First-principles data

transition-state theory on rev-vdW-DF2//r2SCAN+rVV10 gives the etch step (*O)3SiF + Cl(g) → (*O)2SiClF + *O• (Cl• breaking the Si-O back bond, from the Si side) on α-cristobalite SiO2(101) slab terminated with F at an areal density of 4.9 nm⁻² (simulation cell of 1.63 nm²) (remark: r2SCAN+rVV10 missed its lab check on barriers; a lower path may exist; semilocal DFT tends to lower or remove radicals' barriers; without the halogen atom's spin-orbit coupling) a log10 of the reaction rate per free site in s⁻¹ from the gas phase at 1 Torr and 25 °C of -11.8, a log10 of the reaction rate per free site in s⁻¹ from the gas phase at 1 Torr and 250 °C of -4.8 and a log10 of the reaction rate per free site in s⁻¹ from the gas phase at 1 Torr and 600 °C of -1.0.

transition-state theory on ωB97M-V//r2SCAN+rVV10 predicts that the reaction GeH4(g) + Cl* → H* + GeH3Cl(g) (exchange with a surface group; the two bonds swap partners) at a surface Si atom on Cl-covered Si(001)-2×1, strained by +1.5% in its plane (2.44 nm² cell) (remark: not checked against measurements) has a log10 of the reaction rate per free site in s⁻¹ from the gas at 1 Torr and 400 °C of -8.4, a log10 of the reaction rate per free site in s⁻¹ from the gas at 1 Torr and 600 °C of -5.7, a log10 of the reaction rate per free site in s⁻¹ from the gas at 1 Torr and 800 °C of -4.0 and a log10 of the reaction rate per free site in s⁻¹ from the gas at 1 Torr and 1000 °C of -2.8.

transition-state theory on RPBE//r2SCAN+rVV10 gives the reaction AsH3(g) → AsH2* + H* (dissociative adsorption) at neighbouring atoms of two dimers in one row (bare Ge and bare Ge) on bare silicon (001) wafer surface, 2×1 reconstructed (A = 2.36 nm² per surface cell) (remark: r2SCAN+rVV10 missed its lab check on barriers; a state with two lone dangling bonds may have a lower, spin-polarized form) a log10 of the reaction rate per free site in s⁻¹ from the gas at 1 Torr and 400 °C of 0.4, a log10 of the reaction rate per free site in s⁻¹ from the gas at 1 Torr and 600 °C of 0.9, a log10 of the reaction rate per free site in s⁻¹ from the gas at 1 Torr and 800 °C of 1.2, a log10 of the reaction rate per free site in s⁻¹ from the gas at 1 Torr and 1000 °C of 1.5 and a log10 of the rate constant in s⁻¹ from the adsorbed state at 400 °C of 9.2.

transition-state theory on ωB97M-V//r2SCAN+rVV10 with a CCSD(T) cluster correction gives the reaction GeH4(g) + Cl* → H* + GeH3Cl(g) (exchange with a surface group; the two bonds swap partners) at a surface Si atom on Cl-terminated Si(001)-(2×1) with one subsurface C atom directly below the reaction site (A = 2.36 nm² per surface cell) (remark: not checked against measurements) a log10 of the reaction rate per free site in s⁻¹ from the gas at 1 Torr and 400 °C of -9.5, a log10 of the reaction rate per free site in s⁻¹ from the gas at 1 Torr and 600 °C of -6.6, a log10 of the reaction rate per free site in s⁻¹ from the gas at 1 Torr and 800 °C of -4.8 and a log10 of the reaction rate per free site in s⁻¹ from the gas at 1 Torr and 1000 °C of -3.5.

transition-state theory on r2SCAN+rVV10 gives the etch step (*N)2SiF2 + H2S(g) → (*N)SiF2(SH) + *NH (H2S breaking the Si-N back bond; once the site has reacted with 1 HF; the site also has a dative bond to *NH2) on NH2/NH-terminated β-Si3N4(0001) (6.0 NH2/nm², 6.0 NH/nm²) (simulation cell of 1.50 nm²) (remark: this method missed its lab check on barriers) a log10 of the reaction rate per free site in s⁻¹ from the gas phase at 1 Torr and 25 °C of -41.2, a log10 of the reaction rate per free site in s⁻¹ from the gas phase at 1 Torr and 250 °C of -22.8, a log10 of the reaction rate per free site in s⁻¹ from the gas phase at 1 Torr and 600 °C of -12.9, a log10 of the rate constant in s⁻¹ for reaction from the adsorbed state at 25 °C of -37.7, a log10 of the rate constant in s⁻¹ for reaction from the adsorbed state at 250 °C of -16.8 and a log10 of the rate constant in s⁻¹ for reaction from the adsorbed state at 600 °C of -5.6.

transition-state theory on HSE06-D3(BJ)//r2SCAN+rVV10 with a ωB97M-V cluster correction gives the etch step (*Ge)2(*GeH)GeH + HCl(g) → (*Ge)2GeHCl + *GeH2 (HCl breaking the Ge-Ge dimer bond) on germanium (100) surface in the 2×1 reconstruction with one hydrogen atom at each end of every dimer (simulation cell of 1.28 nm²) (remark: r2SCAN+rVV10 missed its lab check on barriers; a lower path may exist) a log10 of the reaction rate per free site in s⁻¹ from the gas phase at 1 Torr and 25 °C of -20.9, a log10 of the reaction rate per free site in s⁻¹ from the gas phase at 1 Torr and 250 °C of -10.5, a log10 of the reaction rate per free site in s⁻¹ from the gas phase at 1 Torr and 600 °C of -4.8, a log10 of the rate constant in s⁻¹ for reaction from the adsorbed state at 25 °C of -14.4 and a log10 of the rate constant in s⁻¹ for reaction from the adsorbed state at 250 °C of -3.2.

transition-state theory on r2SCAN+rVV10 predicts that the etch step SF6(g) → 2 F (each on 2 Hf) + SF4 (on 1 O) (SF6 breaking its S-F bond) on bare monoclinic HfO2(001) (1.06 nm² cell) (remark: not checked against measurements; the surface is metastable, as it has a lower form) has a log10 of the reaction rate per free site (s⁻¹) from the gas at 1 Torr and 25 °C of -7.3, a log10 of the reaction rate per free site (s⁻¹) from the gas at 1 Torr and 250 °C of -2.7, a log10 of the reaction rate per free site (s⁻¹) from the gas at 1 Torr and 600 °C of 0.1, a log10 of the rate constant (s⁻¹) from the adsorbed state at 25 °C of -3.6, a log10 of the rate constant (s⁻¹) from the adsorbed state at 250 °C of 3.9 and a log10 of the rate constant (s⁻¹) from the adsorbed state at 600 °C of 8.0.

transition-state theory on RPBE//r2SCAN+rVV10 gives the ligand transfer F* + SiHCl(CH3)2 → Cl* + SiHF(CH3)2, which hands Cl to a top Ga atom (originally bonded to 3 F and 2 O) on fluorinated β-Ga2O3(010), with 11.6 F per nm² (1.37 nm² cell) (remark: r2SCAN+rVV10 missed its lab check on barriers; the surface is metastable, as it has a lower form) a log10 of the reaction rate per free site (s⁻¹) from the gas at 1 Torr and 150 °C of -14.4, a log10 of the reaction rate per free site (s⁻¹) from the gas at 1 Torr and 250 °C of -11.7 and a log10 of the reaction rate per free site (s⁻¹) from the gas at 1 Torr and 350 °C of -9.9.